formula & symmetry & system & functional & remark & result \\
\hline
NbNF & No. 123 & - & r²SCAN & - & density ρ 5.75 g/cm^3; cohesive energy per atom 6.09 eV per atom; total DOS at the Fermi energy 0.34 per eV per atom \\
calcium titanate & No. 57 & - & DD-r2SCANH & - & energy by which the lowest direct gap exceeds the band gap with the DD-r2SCANH functional 0.07 eV \\
Pt$_2$MoO$_4$ & No. 166 & - & r²SCAN & - & net magnetization 0.00 Bohr magnetons per atom \\
CuScTe$_2$ & No. 156 & temperature: 300 & derived from AMSET without the carriers' screening of phonons (r2SCAN's bands fitted to HSE06's, with spin-orbit coupling), and from the phonons' Boltzmann equation (r2SCAN) & - & n-type zT_max at 900 K with κ$_{lat}$ extrapolated from 300 K 1.67 \\
InGaSe3 & Cc & - & r2SCAN+rVV10 & - & G 18 GPa; Young's modulus 47 GPa \\
NiAlSi(210) slab & No. 64 & no spin & r²SCAN & - & E$_{vac}$ − E$_F$ 4.88 eV \\
Be2SiS4 & I-4 & (103) surface & r²SCAN & may be polar & E$_{surf}$ 0.75 J m⁻² \\
Ca$_4$(O$_2$)F$_6$ & No. 194 & - & r2SCAN+rVV10 & - & incompressibility 90 GPa \\
Y2O2Te & C2/c & - & r²SCAN & - & theoretical minimum vertical gap between the valence and conduction bands 2.47 eV \\
ordered Hg$_{0.5}$Zn$_{0.5}$Te & No. 122 & - & HSE06 & - & theoretical band-gap energy 0.96 eV \\
Y5SbTe4 & I4/mmm & - & r²SCAN & - & theoretical band-gap energy 0.00 eV \\
SnAs$_2$ & No. 12 & - & r²SCAN & - & volume 27.1 Å^3/atom \\
Na$_4$Pt$_2$O(110) slab & No. 139 & - & r²SCAN & - & E$_{surf}$ 0.39 J m⁻² \\
PbGeTeSe & R3m & - & r2SCAN+rVV10 & - & theoretical band-gap energy 0.80 eV \\
Ti$_7$Pd$_9$Sb$_9$ & No. 5 & - & PBEsol & - & transport spin polarisation P$_t$ (negative for minority spin) 0.00 % \\
Na4NiO3 & C2/m & - & Boltzmann equation in r2SCAN+U & - & wave-like tunneling fraction of the lattice thermal conductivity at 300 K from the Boltzmann transport equation with r2SCAN+U 35.00 %; κ$_L$,max/κ$_L$,min at 300 K from the r²SCAN+U phonon BTE 1.59; minimum over directions of the lattice thermal conductivity κ$_l$ at 300 K from Boltzmann transport using r2SCAN with a Hubbard U correction 1.40 W m⁻¹ K⁻¹; mean relative phonon linewidth at 300 K (BTE, r2SCAN+U) 7.40 %; κ$_l$,avg at T = 300 K from r²SCAN+U 1.76 W m⁻¹ K⁻¹ \\